- Hf2AlSi2 (Immm), (100) surface, 3.8 Å film: r²SCAN calculated Eg 0.00 eV
- Ta2Ru (I4/mmm), (001) surface, 4.8 Å film: HISS+SOC calculated Eg 0.00 eV
- Cd3HgS4 (Amm2): HSE06 calculated Eg 1.45 eV
- Sb4STe5 (Cm), 2D sheet, 3 layers thick: r²SCAN+D3(BJ) calculated Eg 0.21 eV